Calculated properties

[r2SCAN+rVV10] Sn₂TeS₃ (No. 12): E_form = -0.40 eV/atom
[r2SCAN+U] Rb2Ni(SeO4)2·6H2O (P21/c), (100) surface, ending in O over O and RbH3, from the bulk band edges: electron affinity (EA) = 2.54 eV
[DFT-r2SCAN] TbPS₄(213) slab (No. 142), terminated by S (out of PS), with 2 S (out of Tb₂S₂), S, 2 S, 2 Tb (out of Tb₂S₂), P (out of PS) and P₃S₃ beneath (remark: 4f levels left out): E − E_VBM of occupied surface states = 0.18 eV, isotropic surface stress f (tensile positive) = 0.0 N/m
[DFT-r2SCAN] La(CN₂)Cl (No. 11), self-trapped hole (STH): polaron binding energy = 0.41 eV, level position above the VBM = 1.06 eV, distortion energy E_dist = 0.65 eV